orthorhombic TlI(001) on a cubic SiGe(110) substrate by r²SCAN+rVV10 with HSE06 band edges -> barrier height for holes going from TlI to SiGe -1.36 eV
orthorhombic GdScO3(110) on a cubic Li2O(111) substrate by r²SCAN+rVV10 with HSE06 band edges (remark: 4f levels left out) -> barrier height for holes going from GdScO3 to Li2O -0.55 eV, barrier height for electrons going from Li2O to GdScO3 -0.93 eV
P-4m2 InGaSb2(100) [zincblende (110)] on P-4m2 HgCdTe2(112) [zincblende (110)], fit 4 by r²SCAN+rVV10 with HSE06 band edges (remark: not checked against measurements) -> barrier height for holes going from InGaSb2 to HgCdTe2 0.41 eV, barrier height for electrons going from HgCdTe2 to InGaSb2 0.09 eV
SiO2(001) (I-42d) on a cubic LuN(100) substrate by r²SCAN+rVV10 with HSE06 band edges -> barrier height for holes going from SiO2 to LuN -3.49 eV, barrier height for electrons going from LuN to SiO2 3.28 eV
P21/c XeF4(10-2) on I4/m Ba2CaWO6(112) by r²SCAN+rVV10 with HSE06 band edges -> barrier height for holes going from XeF4 to Ba2CaWO6 -0.45 eV, barrier height for electrons going from Ba2CaWO6 to XeF4 -0.04 eV
hexagonal Al5C3N(0001) on a hexagonal BaAgSb(0001) substrate by r²SCAN+rVV10 with HSE06 band edges -> barrier height for holes going from Al5C3N to BaAgSb -2.40 eV, barrier height for electrons going from BaAgSb to Al5C3N -0.45 eV
Fd-3m MgSc2S4(110) on Fm-3m PbSe(110) by r²SCAN+rVV10 with HSE06 band edges -> barrier height for holes going from MgSc2S4 to PbSe -1.81 eV
tetragonal MgF2(100) on a tetragonal Si3Ge(112) [diamond structure (110)] substrate by r²SCAN+rVV10 with HSE06 band edges -> barrier height for holes going from MgF2 to Si3Ge -6.85 eV, barrier height for electrons going from Si3Ge to MgF2 1.96 eV
I-42d ZnGeAs2(110) on F-43m GaAs(110) by r²SCAN+rVV10 (remark: not checked against measurements) -> barrier height for holes going from ZnGeAs2 to GaAs 0.12 eV, barrier height for electrons going from GaAs to ZnGeAs2 -0.21 eV
tetragonal HgCdTe2(100) [zincblende (110)] on a cubic InSb(110) substrate, coincidence cell 2 by r²SCAN+rVV10 with HSE06 band edges (remark: not checked against measurements) -> barrier height for holes going from HgCdTe2 to InSb -0.45 eV, barrier height for electrons going from InSb to HgCdTe2 -0.11 eV
cubic MgSe(100) on a cubic ZrOS(110) substrate by r²SCAN+rVV10 with HSE06 band edges -> barrier height for holes going from MgSe to ZrOS 1.17 eV, barrier height for electrons going from ZrOS to MgSe 0.22 eV
tetragonal BaSrTi2O6(110) [perovskite (100)] on a tetragonal ZnSnP2(100) substrate by r²SCAN+rVV10 with HSE06 band edges -> barrier height for holes going from BaSrTi2O6 to ZnSnP2 -2.36 eV, barrier height for electrons going from ZnSnP2 to BaSrTi2O6 -0.77 eV